{"compound": "orthorhombic YFO(001)", "system": "10.3 Å film", "method": "r2SCAN", "remark": "doubtful", "γ_surf [J m-2]": 1.34}
{"compound": "Mg1 Pb1 S1 Se1", "space_group": "P6̄m2", "method": "HSE06", "calculated smallest direct gap [eV]": 1.504}
{"compound": "Ta2Nb3V2N7", "space_group": "P3m1", "method": "PET-OMAD-S (machine-learned potential)", "single-crystal elastic constant C44 [GPa]": 194.8, "Poisson's ratio (Voigt–Reuss–Hill average)": 0.226}
{"compound": "Mg2Sc3Cu", "space_group": "P4/mmm", "system": "(110) surface, 6.9 Å film", "method": "HSE06", "remark": "doubtful: it includes the strain energy of another functional's geometry", "γ_surf [J m-2]": 1.20}
{"compound": "Mn1 Na1 O4 Rb2(010)", "space_group": "P2₁/m", "system": "8.9 Å film", "method": "HSE06", "net spin moment [μB/atom]": 0.25}
{"compound": "B1 Ga3 N1 P3", "space_group": "Cm", "method": "B3LYP", "calculated bandgap energy [eV]": 1.80}
{"compound": "C3 Ti1 Zr2", "space_group": "I4/mmm", "system": "Hᵢ×, 30-atom cell", "method": "r2SCAN", "largest displacement of a host atom [Å]": 0.153}
{"compound": "Ga2 Hg1 Se2", "system": "(010)-oriented slab, about 9 Å thick ({11-20} on the underlying hexagonal axes)", "method": "PBEsol", "calculated smallest direct gap [eV]": 0.833}
{"compound": "stishovite (silicon dioxide)", "space_group": "P4₂/mnm", "system": "Cd_Si, 1 in 16", "method": "LDA", "remark": "doubtful: it includes the strain energy of another functional's geometry", "substitution energy E_sub [eV]": 10.90}
{"compound": "Sn2 Te5", "space_group": "C2/m", "method": "PBEsol", "Voigt–Reuss–Hill shear modulus [GPa]": 10.70, "aggregate Young's modulus Y (VRH) [GPa]": 26.76, "Poisson's ratio (Voigt–Reuss–Hill average)": 0.251, "polycrystalline P-wave velocity [km s⁻¹]": 2.264, "polycrystalline transverse sound velocity [km s⁻¹]": 1.305, "Debye temperature from elastic constants [K]": 134.4}
{"compound": "B4 Co2 Ta1", "space_group": "Immm", "method": "PBEsol", "E_f [eV/atom]": -0.59}
{"compound": "Au1 In1 Mg1", "space_group": "P6̄2m", "system": "Au_Mg×, 27-atom cell", "method": "r2SCAN", "average outward displacement of the defect's nearest neighbors [Å]": 0.003, "largest displacement of a host atom [Å]": 0.197}